First-principles data

| Compound | Symmetry | System | Theory | Remark | Result | lab value |
|---|---|---|---|---|---|---|
| NiAu₄Cu₃ | #47 | - | r2SCAN | - | calculated band gap 0.0 eV | - |
| HfGeO4 | Cmmm | -2.4% biaxial strain in the (100) plane | PBEsol | - | median energy of the optical transitions 9.396 eV; energy relative to the unstrained cell 23.07 meV/atom; mean in-plane stress, positive in tension -14.38 GPa | - |
| yttrium dicarbide (YC₂) | #15 | - | r2SCAN+SOC | - | density of states within about 0.2 eV of the Fermi level 0.243 states/eV per atom | - |
| In3Al2AsSb4 | Imm2 | - | SevenNet-0 (machine-learned potential) | - | shear modulus (Hill average) 14.50 GPa; Young's modulus (Hill average) 39.15 GPa; Poisson's ratio (Hill average) 0.350; Vickers hardness (empirical estimate) 2.189 GPa; longitudinal speed of sound in a polycrystal 3.572 km/s; transverse speed of sound in a polycrystal 1.715 km/s | - |
| AlGeS₃ | #162 | - | PET-OMAD-S+D3(BJ) (machine-learned potential) | - | bulk modulus 41 GPa | - |
| SnAs₂O₇ | #176 | - | DD-r2SCANH | - | calculated band gap 6.6 eV | - |
| GaAl₄N₅ | #82 | [110] axis strained uniaxially by +2% | GW (G₀W₀@r2SCAN) | - | calculated smallest direct gap 5.176 eV | - |
| FePtPdNi | #119 | - | EAM (force field) | - | bulk modulus 196 GPa | - |
| SnSi₃O₆ | #146 | R3 chemical order, 54% hetero-pairs | HSE06 | doubtful: it includes the strain energy of another functional's geometry | energy relative to the R3 order with 46% unlike pairs -501.0 meV/atom | - |
| Sr₂Ag₂PtO₂Se₂ | #139 | - | PET-OMat-S (machine-learned potential) | - | shear modulus (Hill average) 28.54 GPa; Young's modulus (Hill average) 75.34 GPa; elastic constant C11 155.5 GPa; elastic constant C12 58.74 GPa; elastic constant C13 42.48 GPa; elastic constant C33 76.20 GPa | - |
| TaSnS₄ | #187 | - | LDA | - | density of states within about 0.2 eV of the Fermi level 0.523 states/eV per atom | - |
| Zr₄Ag₃Pt₅Sn₄ | #215 | - | PBEsol | - | density of states within about 0.4 eV of the Fermi level 0.407 states/eV per atom | - |
| PtNi2CuGa4 | P4mm | - | HSE06 | - | lowest optical phonon at the zone centre (negative if imaginary) 49.25 cm⁻¹ | - |
| FeB-type titanium monosilicide | #62 | - | r2SCAN | - | longest distance from Ti to its first shell of neighbours 2.753 Å | - |
| BaCuSeF | #129 | - | PBE0 | - | calculated band gap 3.2 eV | band gap 3.0 eV (298 K, bulk sample, undoped) |
| TiTaWCo | #216 | - | PBEsol | - | volume 15 Å³/atom | - |